{"formula": "tetragonal intermetallic ScRhIn₅", "sg": "P4/mmm, no. 123", "xc": "DFT (PBEsol)", "formation energy from the elements [eV/atom]": -0.39}
{"formula": "orthorhombic GeO₄V", "sg": "Pmmn, no. 59", "xc": "SOGGA11", "remark": "doubtful: it includes the strain energy of another functional's geometry", "formation energy from the elements [eV/atom]": -1.58}
{"formula": "orthorhombic intermetallic Fe₇Pt", "sg": "Pmmm, no. 47", "xc": "PET-OMat-S (machine-learned potential)", "formation energy from the elements [eV/atom]": -0.03}
{"formula": "tetragonal platinum cobalt germanide (PtCo₂Ge₂)", "sg": "P4/mbm, no. 127", "xc": "MACE-MPA-0 (machine-learned potential)", "formation energy from the elements [eV/atom]": -0.16}
{"formula": "monoclinic BaBrS", "sg": "C2/m, no. 12", "xc": "DFT (PBEsol)", "formation energy from the elements [eV/atom]": -1.80}
{"formula": "Ba2MgF6", "sg": "I4/mmm", "xc": "r2SCAN meta-GGA", "formation energy from the elements [eV/atom]": -4.10}
{"formula": "tetragonal intermetallic MgPd₄Zn₄", "sg": "I4/mmm, no. 139", "xc": "vdW-DF2", "remark": "doubtful: it includes the strain energy of another functional's geometry", "formation energy from the elements [eV/atom]": -0.33}
{"formula": "orthorhombic intermetallic Nb₄MnRu", "sg": "Pmma, no. 51", "xc": "AM05", "remark": "doubtful: it includes the strain energy of another functional's geometry", "formation energy from the elements [eV/atom]": -0.12}
{"formula": "rhombohedral cesium lutetium scandium sulfide (Cs₂LuScS₄)", "sg": "R-3m, no. 166", "xc": "HSE06 hybrid DFT", "formation energy from the elements [eV/atom]": -1.94}
{"formula": "ZnCd5S2Te4", "sg": "P3m1", "xc": "DFT (PBEsol)", "formation energy from the elements [eV/atom]": -0.43}
{"formula": "triclinic ordered Sr₀.₅Ca₀.₅Ti₂O₅", "sg": "P1, no. 1", "xc": "DFT (PBEsol)", "formation energy from the elements [eV/atom]": -3.20}
{"formula": "monoclinic zirconium platinum nickel silicide (Zr₂PtNiSi₄)", "sg": "Pm, no. 6", "xc": "PET-OMat-S (machine-learned potential)", "formation energy from the elements [eV/atom]": -0.51}
{"formula": "tetragonal scandium hafnium phosphide (ScHfP₂)", "sg": "P4/mmm, no. 123", "xc": "PET-OMAD-S (machine-learned potential)", "formation energy from the elements [eV/atom]": -1.48}
{"formula": "monoclinic AsS₅Sc₃Y₃", "sg": "Cm, no. 8", "xc": "r2SCAN meta-GGA", "formation energy from the elements [eV/atom]": -2.13}
{"formula": "HfPdAgAl", "sg": "F-43m", "xc": "DFT-LDA", "formation energy from the elements [eV/atom]": -0.52}
{"formula": "tetragonal AsLi₂PSr", "sg": "I4mm, no. 107", "xc": "vdW-DF-C09", "formation energy from the elements [eV/atom]": -0.93}
{"formula": "trigonal Al₂Cd₂S₂Se₃", "sg": "P-3m1, no. 164", "xc": "r²SCAN+D3(BJ)", "formation energy from the elements [eV/atom]": -0.93}
{"formula": "trigonal Pt₃SSe₄Te", "sg": "P3m1, no. 156", "xc": "DFT-LDA", "remark": "doubtful: it relaxed to a cell whose proportions differ from the given one's by over 8%", "formation energy from the elements [eV/atom]": -0.42}
{"formula": "tetragonal ordered Pt₃In₀.₅Al₀.₅", "sg": "P4/mmm, no. 123", "xc": "HSE06 hybrid DFT", "remark": "doubtful: it includes the strain energy of another functional's geometry", "formation energy from the elements [eV/atom]": -0.69}
{"formula": "hexagonal tungsten titanium telluride (W₂TiTe₆)", "sg": "P-6m2, no. 187", "xc": "optB86b-vdW", "remark": "doubtful: it includes the strain energy of another functional's geometry", "formation energy from the elements [eV/atom]": -0.21}
{"formula": "SbAlO3", "sg": "R3m", "xc": "MACE-MPA-0 (machine-learned potential)", "formation energy from the elements [eV/atom]": -2.18}
{"formula": "tetragonal cobalt platinum silicide (CoPt₇Si₂)", "sg": "I4/mmm, no. 139", "xc": "DFT (PBEsol)", "formation energy from the elements [eV/atom]": -0.45}
{"formula": "Nb3Cr5C4", "sg": "P4mm", "case": "spins ferromagnetic", "xc": "DFT (PBEsol)", "formation energy from the elements [eV/atom]": -0.28}
{"formula": "Sr2ZrRuO6", "sg": "I4/m", "xc": "TM", "remark": "doubtful: it includes the strain energy of another functional's geometry", "formation energy from the elements [eV/atom]": -2.67}